DFT results

Q: What does HSE06 give for Sn2TeAt2 in R-3m, No. 166?
A: The computed lowest direct bandgap is 0.87 eV, the computed Eg (with SOC) is 0.49 eV and the computed spin-orbit-corrected direct band-gap energy is 0.49 eV.

Task: estimate the HSE06 result for BiCuS2 in Pm.
Answer: computed lowest direct bandgap 1.42 eV, computed Eg (with SOC) 0.95 eV and computed spin-orbit-corrected direct band-gap energy 1.21 eV
Experiment gives BiCuS2 (Pnma) a band gap of 1.65 eV and a band gap of 1.65 eV (approximate value).

Task: estimate the HSE06 result for Fe5(TeO3)6Cl2 in P1.
Answer: computed lowest direct bandgap 1.25 eV and computed Eg (with SOC) 1.16 eV

Q: What does HSE06 give for PrCuS2 in P21/c, No. 14 (remark: 4f levels left out)?
A: The computed lowest direct bandgap is 2.05 eV.

Q: What does HSE06 give for Sr2GaO3Br in P4/nmm, No. 129?
A: The computed lowest direct bandgap is 4.49 eV and the computed Eg (with SOC) is 4.09 eV.

Q: What does HSE06 give for CdGaBr5 in C2/c, No. 15?
A: The computed lowest direct bandgap is 2.96 eV and the computed Eg (with SOC) is 2.93 eV.

Task: estimate the HSE06 result for NaTlCdCl6 in P-31c.
Answer: computed lowest direct bandgap 3.63 eV, computed Eg (with SOC) 3.60 eV and computed spin-orbit-corrected direct band-gap energy 3.61 eV

Task: estimate the HSE06 result for KPbMgCl6 in P-31c.
Answer: computed lowest direct bandgap 0.91 eV and computed Eg (with SOC) 0.85 eV

Task: estimate the r2SCAN+rVV10 result for Cs4AgAuAs2 in C2/m, No. 12.
Answer: computed lowest direct bandgap 1.17 eV and computed Eg (with SOC) 1.05 eV

Q: What does HSE06 give for double perovskite Ca2CrReO6?
A: The computed lowest direct bandgap is 1.28 eV.

Task: estimate the r2SCAN+rVV10 result for Cs2UAs2S6 in C2/m.
Answer: computed lowest direct bandgap 0.97 eV and computed Eg (with SOC) 0.76 eV

Task: estimate the HSE06 result for ordered CdTe0.5Se0.5 in I-42d, No. 122.
Answer: computed lowest direct bandgap 1.47 eV, computed Eg (with SOC) 1.26 eV and computed spin-orbit-corrected direct band-gap energy 1.26 eV

Q: What does HSE06 give for CsBi(SeO4)2 in R-3, No. 148?
A: The computed lowest direct bandgap is 4.88 eV, the computed Eg (with SOC) is 4.29 eV and the computed spin-orbit-corrected direct band-gap energy is 4.34 eV.

Q: What does HSE06 give for LiMgGa2Br5 in Cmc21, No. 36?
A: The computed lowest direct bandgap is 3.32 eV and the computed Eg (with SOC) is 2.86 eV.

Task: estimate the HSE06 result for CdUF6 in Fm-3m, No. 225.
Answer: computed lowest direct bandgap 3.54 eV

Q: What does HSE06 give for KLiCu2Se2 in P-3m1, No. 164?
A: The computed lowest direct bandgap is 1.49 eV and the computed Eg (with SOC) is 1.47 eV.